DFT results

Crystal; Case; Theory; Remark; Result
an O vacancy near the interface of HfO2/SiO2 on Si(001) (model 2); 0.1 Å into the amorphous SiO2 from interface 3, the second interface of SiO2 with HfO2, at a site bonded to 1 Hf + 1 Si; HSE06 hybrid DFT; one site in one model; "total spin magnetization in charge state 0 0.00 Bohr magnetons; shortest distance between neighboring atoms across the vacancy, Si-Hf, charge state 0 3.00 Å"
V_N–H pair near the Si3N4/Al0.25Ga0.75N heterointerface on the polar faces; depth 1.4 Å in Al0.25Ga0.75N from interface 1 between metal-polar (0001) Al0.25Ga0.75N and Si3N4; HSE06 hybrid DFT; one site in one model; "total spin magnetization in charge state -2 0.00 Bohr magnetons; nearest-neighbor distance of the H atom, to Ga, charge state -2 1.673 Å; partial charge of the hydrogen atom from intrinsic atomic orbitals, charge state -2 -0.14 e"